DFT results

crystal & symmetry & system & functional & calculated band gap E$_g$ [eV] \\
\hline
Li$_4$OBr$_2$(100) surface & I4/mmm & 7.8 Å film & rMS-RPBEl & 4.4 \\
NaO$_2$Br & P2$_1$/c & - & WC & 2.1 \\